DFT results

[r2SCAN+U] Pb2Mo(PO4)(P2O7) (P21/c): mean Bader basin volume (Pb) = 21.9 Å³, mean Bader basin volume (Mo) = 12.6 Å³, mean Bader basin volume (P) = 2.8 Å³, mean Bader basin volume (O) = 15.1 Å³
[r²SCAN] paranatrolite (Na2Al2Si3O10·3H2O): mean Bader basin volume (Na) = 9.4 Å³, mean Bader basin volume (Al) = 3.5 Å³, mean Bader basin volume (H) = 2.0 Å³, mean Bader basin volume (Si) = 2.7 Å³, mean Bader basin volume (O) = 18.1 Å³